Calculated properties

Q: What does optB86b-vdW on r2SCAN geometries give for Ta solute in TiB2 (titanium diboride) (P6/mmm) (chemical-potential range limited by precipitation of the pure elements or by vacancies forming spontaneously, without other compounds as competing phases) (remark: the same calculation in r2SCAN missed its lab check; may not be converged with the cell's size; this route is in doubt)?
A: The activation energy for Ti-vacancy-mediated diffusion at equilibrium under Ti-rich conditions, referenced to the most stable site is 12.48 eV and the equilibrium E_a for Ti-vacancy-assisted diffusion from the ground-state site, B-rich is 9.19 eV.

Q: What does PBEsol on r2SCAN geometries give for Sc solute in TiSi2 (titanium disilicide) (Fddd) (chemical-potential range limited by precipitation of the pure elements or by vacancies forming spontaneously, without other compounds as competing phases) (remark: the same calculation in r2SCAN missed its lab check; this route is in doubt)?
A: The activation energy for Ti-vacancy-mediated diffusion at equilibrium under Ti-rich conditions, referenced to the most stable site is 8.46 eV and the equilibrium E_a for Ti-vacancy-assisted diffusion from the ground-state site, Si-rich is 5.99 eV.